DFT (PBEsol) gives InMg4Sb in R-3m a cell volume per atom of 25.8 Å³ per atom. PET-OMat-S (machine-learned potential) gives AsCd2Cl in R3m a cell volume per atom of 31.3 Å³ per atom.